Simulation summary

Formula & Space group & Functional & Result \\
\hline
AlZrMg2B8 & Pm, monoclinic & DFT (r2SCAN) & shear modulus 153 GPa; Young's modulus 360 GPa \\
Ag2GaBO4 & I-4 & DFT (r2SCAN) & shear modulus 34 GPa; Young's modulus 94 GPa \\
Ca7Cr4O16(PO4)2 & P1 & r²SCAN+U & volume 14.7 Å³ per atom \\
Ir3Co2Fe3(103) & P4/mmm, tetragonal & DFT (r2SCAN) & work function 4.82 eV \\